Calculated properties

Q: What does r2SCAN+U give for CuMg₁₄CoO₁₆ (space group Pmmm)?
A: The distance to the next valence band of its spin is 0.65 eV.

Q: What does r²SCAN give for ScWSi (space group Pnma)?
A: The electrons per atom (filled shells, Sc 3d) is 1.9, the band centre from the Fermi level (filled shells, Sc 3d) is -1.70 eV, the electrons per atom (filled shells, W 5d) is 5.1, the band centre from the Fermi level (filled shells, W 5d) is -2.31 eV, the electrons per atom (filled shells, Si 3p) is 3.1 and the band centre from the Fermi level (filled shells, Si 3p) is -3.08 eV.

Task: estimate the r2SCAN+rVV10 result for RbAmTe₂ (space group P6₃/mmc).
Answer: volume 38.6 Å³/atom

Task: estimate the r2SCAN+rVV10 result for C22H38Cl2O8P2Pt (space group P-1).
Answer: volume 9.0 Å³/atom

Task: estimate the r²SCAN result for ZrCoIrGa (space group F4̄3m).
Answer: plasma frequency 3.17 eV, rms Fermi velocity 4.41 ×10⁵ m/s and resistivity times mean free path 23.1 ×10⁻¹⁶ Ω m²

Task: estimate the r²SCAN result for BaLaPt8B2 (space group P6/mmm).
Answer: nearest neighbours (Pt–B) 2.21 Å, nearest neighbours (Pt–Pt) 2.78 Å, nearest neighbours (Ba–Pt) 3.17 Å and nearest neighbours (La–Pt) 3.22 Å

Task: estimate the HSE06 result for C₆H₁₇GeN₃S₃ (space group P1̄).
Answer: calculated band gap 4.07 eV

Q: What does r2SCAN+U+rVV10 give for NaV₂Br₆ (space group C2/m)?
A: The interband ε2 (3 eV) is 0.48 and the interband ε2 (5 eV) is 3.4.